Calculated properties

Mn2IrRu2PtAl2 in P-4m2, No. 115, using the Mn2IrCo2PtAl2 cell parameters by DFT (PBEsol) → net magnetization 0.9 μB per atom
CsRbCa2As2 in P4mm by PET-OMat-S (machine-learned potential) → lowest optical phonon frequency at Γ (imaginary shown as negative) 43.46 cm^-1
ZrCoAs in P4/nmm, No. 129, using the ZrIrAs cell parameters by DFT (r2SCAN) → calculated band gap 0.0 eV
ErRu2GeC in Cmcm, No. 63 by DFT (r2SCAN) → net magnetization 0.6 μB per atom